Compound, Space group, Method, Result
NaCl-type indium(II) selenide, -, r2SCAN, unscreened Drude plasma energy 6.53 eV; first (lowest) plasmon energy 1.91 eV; interband threshold energy E_ib 2.31 eV; width of the transparency window above the plasmon 0.41 eV; fraction of incident sunlight absorbed by an opaque specimen 37 %; visible light transmittance of a 10 nm film 82 %
Cu₃Pt₅, "Cmmm, No. 65", r2SCAN, unscreened Drude plasma energy 5.43 eV; lowest bare plasma energy over all polarisations 5.15 eV; first (lowest) plasmon energy 22.42 eV; −ε′/ε″ (633 nm) 0.84; fraction of incident sunlight absorbed by an opaque specimen 25 %; visible light transmittance of a 10 nm film 22 %
PdSbAs, P213, r2SCAN, "unscreened Drude plasma energy 2.55 eV; first (lowest) plasmon energy 17.64 eV; fraction of incident sunlight absorbed by an opaque specimen 41 %; visible light transmittance of a 10 nm film 13 %; mean ε2 over 800–2500 nm (interband only, no Drude term) 32"
Au₂HfMg, "Fm-3m, No. 225", r2SCAN, "unscreened Drude plasma energy 6.08 eV; first (lowest) plasmon energy 12.04 eV; −ε′/ε″ (633 nm) 0.63; fraction of incident sunlight absorbed by an opaque specimen 38 %; visible light transmittance of a 10 nm film 47 %; mean ε2 over 800–2500 nm (interband only, no Drude term) 25"
Cu₂Mg₈Pd, "C2/m, No. 12", r2SCAN, unscreened Drude plasma energy 6.35 eV; lowest bare plasma energy over all polarisations 5.59 eV; first (lowest) plasmon energy 11.43 eV; −ε′/ε″ (633 nm) 1.2; fraction of incident sunlight absorbed by an opaque specimen 19 %; visible light transmittance of a 10 nm film 24 %
AuIn₂Y, "I4/mmm, No. 139", r2SCAN, unscreened Drude plasma energy 5.00 eV; lowest bare plasma energy over all polarisations 4.02 eV; first (lowest) plasmon energy 11.71 eV; −ε′/ε″ (633 nm) 0.86; fraction of incident sunlight absorbed by an opaque specimen 29 %; visible light transmittance of a 10 nm film 23 %
Ni₃SrZn₉, "C2/m, No. 12", r2SCAN, unscreened Drude plasma energy 4.58 eV; lowest bare plasma energy over all polarisations 4.16 eV; first (lowest) plasmon energy 12.39 eV; −ε′/ε″ (633 nm) 0.26; fraction of incident sunlight absorbed by an opaque specimen 32 %; visible light transmittance of a 10 nm film 22 %
Mo₄VW₈, "R-3m, No. 166", r2SCAN, unscreened Drude plasma energy 6.37 eV; lowest bare plasma energy over all polarisations 6.12 eV; first (lowest) plasmon energy 15.75 eV; fraction of incident sunlight absorbed by an opaque specimen 37 %; visible light transmittance of a 10 nm film 18 %; bandwidth of hyperbolic dispersion 0.00 eV
BaCa2Ir, Cmcm, r²SCAN+rVV10, unscreened Drude plasma energy 2.73 eV; lowest bare plasma energy over all polarisations 2.53 eV; first (lowest) plasmon energy 8.79 eV; −ε′/ε″ (633 nm) 0.06; fraction of incident sunlight absorbed by an opaque specimen 50 %; visible light transmittance of a 10 nm film 34 %
Co₂FeGa, "P4/mmm, No. 123", r2SCAN, unscreened Drude plasma energy 3.99 eV; lowest bare plasma energy over all polarisations 0.91 eV; first (lowest) plasmon energy 16.32 eV; fraction of incident sunlight absorbed by an opaque specimen 42 %; visible light transmittance of a 10 nm film 15 %; bandwidth of hyperbolic dispersion 0.30 eV
PdScZn, "I4mm, No. 107", r2SCAN, unscreened Drude plasma energy 3.99 eV; lowest bare plasma energy over all polarisations 2.83 eV; first (lowest) plasmon energy 12.27 eV; interband threshold energy E_ib 0.37 eV; fraction of incident sunlight absorbed by an opaque specimen 52 %; visible light transmittance of a 10 nm film 29 %
Cu₂RuTa, "I4/mmm, No. 139", r2SCAN, unscreened Drude plasma energy 4.73 eV; lowest bare plasma energy over all polarisations 3.72 eV; first (lowest) plasmon energy 16.18 eV; fraction of incident sunlight absorbed by an opaque specimen 42 %; visible light transmittance of a 10 nm film 12 %; bandwidth of hyperbolic dispersion 0.00 eV
HfPdSi, "P-62m, No. 189", r2SCAN, unscreened Drude plasma energy 1.61 eV; lowest bare plasma energy over all polarisations 1.35 eV; first (lowest) plasmon energy 17.71 eV; fraction of incident sunlight absorbed by an opaque specimen 49 %; visible light transmittance of a 10 nm film 26 %; bandwidth of hyperbolic dispersion 0.00 eV
rock-salt LaTe, Fm-3m, r²SCAN+rVV10, "unscreened Drude plasma energy 5.04 eV; first (lowest) plasmon energy 10.29 eV; fraction of incident sunlight absorbed by an opaque specimen 52 %; visible light transmittance of a 10 nm film 72 %; mean ε2 over 800–2500 nm (interband only, no Drude term) 2.6"
CNi₂RuSc, "P4/mmm, No. 123", r2SCAN, unscreened Drude plasma energy 3.72 eV; lowest bare plasma energy over all polarisations 3.11 eV; first (lowest) plasmon energy 14.67 eV; fraction of incident sunlight absorbed by an opaque specimen 50 %; visible light transmittance of a 10 nm film 23 %; bandwidth of hyperbolic dispersion 0.00 eV
Ag₂La₂Sc, "P4/mbm, No. 127", r2SCAN, unscreened Drude plasma energy 2.47 eV; lowest bare plasma energy over all polarisations 2.38 eV; first (lowest) plasmon energy 11.21 eV; −ε′/ε″ (633 nm) 0.48; fraction of incident sunlight absorbed by an opaque specimen 38 %; visible light transmittance of a 10 nm film 40 %